r²SCAN run on AsCr2(001) surface (No. 129), film 6.2 angstroms in thickness finished: electronic DOS in a window of about ±0.2 eV centered on the Fermi energy = 0.774 states/eV per atom, spin polarization near the Fermi level = 63.77 %, largest single-site spin moment (m_max) = 3.833 μ_B
PBEsol run on Mg2NiY, film with its surfaces parallel to the (001) planes, thickness t ≈ 12 Å (ordered-cell indices), In substitution at the outermost Mg sites finished: electronic DOS in a window of about ±0.2 eV centered on the Fermi energy = 0.773 states/eV per atom
r2SCAN+SOC run on Ag2La3Zn(110) surface (No. 123), film 10.6 angstroms in thickness finished: electronic DOS in a window of about ±0.2 eV centered on the Fermi energy = 0.982 states/eV per atom
PBEsol run on AuPtSn4(101) surface (No. 123), film 7.6 angstroms in thickness (remark: doubtful) finished: electronic DOS in a window of about ±0.2 eV centered on the Fermi energy = 0.398 states/eV per atom